the aqueous cleavage of the Si-Ge bond of Si(GeH3)(OH)2-GeH3 (a cluster model of SiGe) by F⁻ with NH4⁺, 3 further explicit waters, etchant at 1 mol/L, its parts already together, associative path by ωB97M-V/C-PCM//B3LYP-D4 (remark: this method missed its lab check; the change with temperature is unreliable; ωB97M-V's barriers for Ge and SiGe are far above those from measured etch rates) -> log10 of the Eyring rate per bond in s⁻¹ (80 °C, 1 mol/L of preassociated etchant) 6.7
F⁻-mediated splitting of Si(OH)F2-OSiH3 (SiO2 model cluster) at its Si–O bond under aqueous conditions, 3 extra explicit H2O, [etchant] = 1 M, associative pathway by PBE0-D3(BJ)/SMD//B3LYP-D4 (remark: this method missed its lab check; the change with temperature is unreliable) -> log10 of the Eyring rate per bond in s⁻¹ (80 °C, 1 mol/L of etchant) 2.2
the aqueous cleavage of the Si-O bond of Si(OSiH3)2(CH3)-OSiH3 (a cluster model of a low-k organosilicate) by H2F3⁻, 3 further explicit waters, etchant at 1 mol/L, associative path by LC-ωPBE-D3(BJ)/SMD//B3LYP-D4 (remark: this method missed its lab check; the change with temperature is unreliable) -> log10 of the Eyring rate per bond in s⁻¹ (80 °C, 1 mol/L of etchant) -0.5
aqueous cleavage of the B-O bond of B(OH)2-OSi(OH)3 (a cluster model of borosilicate glass) by acetic acid, 3 extra explicit H2O, [etchant] = 1 M, associative pathway by PBE0-D3(BJ)/SMD//B3LYP-D4 (remark: this method missed its lab check; the change with temperature is unreliable) -> log10 of the Eyring rate per bond in s⁻¹ (80 °C, 1 mol/L of etchant) 2.0